- Ru(dmpd)2 adsorbed on Ru(0001) precovered with 5.0 O per nm², 1.59 nm² cell, dmpd: 2,4-dimethylpentadienyl: RPBE//rev-vdW-DF2 (remark: the same calculation in rev-vdW-DF2 missed its lab check on clean surfaces) Ead (negative = bound) 1.32 eV, change in E_ads with respect to the pristine surface (positive = less strongly bound) 0.36 eV